* Rh2O3(II)-type Fe2O3 [Pbcn], -0.75% biaxial strain in the (100) plane: PBEsol+DMFT largest long-lived d-shell local moment in the paramagnetic state 4.716 Bohr magnetons, maximum short-time (τ = 0) d-shell moment 4.742 Bohr magnetons
* MnFeSi [Cm]: PBEsol+DMFT largest long-lived d-shell local moment in the paramagnetic state 2.314 Bohr magnetons, maximum short-time (τ = 0) d-shell moment 2.747 Bohr magnetons
* Y3NiZn2Al3 [P-62m]: PBEsol+DMFT largest long-lived d-shell local moment in the paramagnetic state 0.035 Bohr magnetons, maximum short-time (τ = 0) d-shell moment 0.996 Bohr magnetons, m*/m_band 1.019
* Mn4Ni5 [I4/mmm]: PBEsol+DMFT (remark: not the ground state) largest long-lived d-shell local moment in the paramagnetic state 3.598 Bohr magnetons, maximum short-time (τ = 0) d-shell moment 3.743 Bohr magnetons
* Rb2LiCrI6 [P-3m1], -2.25% biaxial strain in the (0001) plane: PBEsol+DMFT largest long-lived d-shell local moment in the paramagnetic state 3.327 Bohr magnetons, maximum short-time (τ = 0) d-shell moment 3.513 Bohr magnetons
* Mn4Fe2PtNi3 [P4mm]: PBEsol+DMFT largest long-lived d-shell local moment in the paramagnetic state 3.406 Bohr magnetons, maximum short-time (τ = 0) d-shell moment 3.590 Bohr magnetons
* Fe3Sn2 [R-3m]: PBEsol+DMFT largest long-lived d-shell local moment in the paramagnetic state 1.488 Bohr magnetons, maximum short-time (τ = 0) d-shell moment 2.168 Bohr magnetons, m*/m_band 3.638
* NbMnPd6 [P4/mmm], at 10 GPa: PBEsol+DMFT largest long-lived d-shell local moment in the paramagnetic state 4.109 Bohr magnetons, maximum short-time (τ = 0) d-shell moment 4.185 Bohr magnetons
* HfFe2Al [Fm-3m], -2% uniaxial deformation along [110]: PBEsol+DMFT largest long-lived d-shell local moment in the paramagnetic state 0.453 Bohr magnetons, maximum short-time (τ = 0) d-shell moment 1.711 Bohr magnetons, m*/m_band 1.558
* Ru2VO6 [Cmmm]: PBEsol+DMFT largest long-lived d-shell local moment in the paramagnetic state 0.520 Bohr magnetons, maximum short-time (τ = 0) d-shell moment 1.633 Bohr magnetons, m*/m_band 1.518
* Nb2GeSe2 [R-3m]: PBEsol+DMFT largest long-lived d-shell local moment in the paramagnetic state 0.111 Bohr magnetons, maximum short-time (τ = 0) d-shell moment 1.731 Bohr magnetons, m*/m_band 1.115
* VPSe [Immm]: PBEsol+DMFT largest long-lived d-shell local moment in the paramagnetic state 0.421 Bohr magnetons, maximum short-time (τ = 0) d-shell moment 1.857 Bohr magnetons, m*/m_band 1.372
* MgMnSi [P4/nmm], +1.2% uniaxial strain along [001]: PBEsol+DMFT largest long-lived d-shell local moment in the paramagnetic state 1.779 Bohr magnetons, maximum short-time (τ = 0) d-shell moment 2.498 Bohr magnetons
* FePt6Ag [P4/mmm]: PBEsol+DMFT largest long-lived d-shell local moment in the paramagnetic state 2.892 Bohr magnetons, maximum short-time (τ = 0) d-shell moment 3.040 Bohr magnetons
* Ru2Rh4CoCu [C222]: PBEsol+DMFT largest long-lived d-shell local moment in the paramagnetic state 0.775 Bohr magnetons, maximum short-time (τ = 0) d-shell moment 1.689 Bohr magnetons, m*/m_band 1.479
* L12 Fe3Ga [Pm-3m], -2.25% uniaxial strain along [111], other dimensions held: PBEsol+DMFT largest long-lived d-shell local moment in the paramagnetic state 1.570 Bohr magnetons, maximum short-time (τ = 0) d-shell moment 2.215 Bohr magnetons, m*/m_band 4.065
* Fe3NiSi4 [R3], at 7.5 GPa: PBEsol+DMFT largest long-lived d-shell local moment in the paramagnetic state 0.386 Bohr magnetons, maximum short-time (τ = 0) d-shell moment 1.623 Bohr magnetons, m*/m_band 1.494
* FeTi2Si2 [P4/mbm], +1.5% (100) biaxial strain, out-of-plane dimension fixed: PBEsol+DMFT largest long-lived d-shell local moment in the paramagnetic state 0.760 Bohr magnetons, maximum short-time (τ = 0) d-shell moment 1.835 Bohr magnetons, m*/m_band 1.940
* MnSnF6 [P-1]: PBEsol+DMFT largest long-lived d-shell local moment in the paramagnetic state 4.903 Bohr magnetons, maximum short-time (τ = 0) d-shell moment 4.913 Bohr magnetons
* Zr3NbTi2Ge4 [Amm2], +1.6% biaxial strain in the (100) plane, other dimensions held: PBEsol+DMFT largest long-lived d-shell local moment in the paramagnetic state 0.304 Bohr magnetons, maximum short-time (τ = 0) d-shell moment 1.751 Bohr magnetons, m*/m_band 1.160
* Fe2PtNi9 [P4/mmm]: PBEsol+DMFT largest long-lived d-shell local moment in the paramagnetic state 2.523 Bohr magnetons, maximum short-time (τ = 0) d-shell moment 2.746 Bohr magnetons
* NbCo3Ni2 [P4/mmm]: PBEsol+DMFT largest long-lived d-shell local moment in the paramagnetic state 1.260 Bohr magnetons, maximum short-time (τ = 0) d-shell moment 1.755 Bohr magnetons, m*/m_band 2.523
* AgCu2O4 [Imma], -1.5% biaxial strain in the (010) plane, other dimensions held: PBEsol+DMFT largest long-lived d-shell local moment in the paramagnetic state 0.267 Bohr magnetons, maximum short-time (τ = 0) d-shell moment 0.848 Bohr magnetons, m*/m_band 1.746
* MnAuCu [I4mm]: PBEsol+DMFT largest long-lived d-shell local moment in the paramagnetic state 3.696 Bohr magnetons, maximum short-time (τ = 0) d-shell moment 3.808 Bohr magnetons